DFT results

Calculations on BH3 adsorbed on Mo(110) precovered with 1.7 (CH3)3CN per nm² (1.75 nm² cell) with rev-vdW-DF2 yield a shortest B–Mo bond length between adsorbate and surface of 2.31 Å, a shortest H–Mo bond length between adsorbate and surface of 1.96 Å and a longest B-H bond length in the adsorbate of 1.29 Å.